- cubic Ta₂OF₄ [Im3̄m, #229]: r2SCAN spin polarisation of the current, negative for the minority spin -79 %, lowest plasma frequency of any direction 1.98 eV, highest plasma frequency of any direction 1.98 eV, resistivity times mean free path 33.3 10⁻¹⁶ Ω m², resistivity times mean free path, along the best axis 33.3 10⁻¹⁶ Ω m², resistivity times mean free path, along the worst axis 33.3 10⁻¹⁶ Ω m²
- hexagonal W₃O₁₃P₂ [P6̄2m, #189]: PBEsol spin polarisation of the current, negative for the minority spin 0.00 %, ratio of the highest to the middle plasma frequency 8.7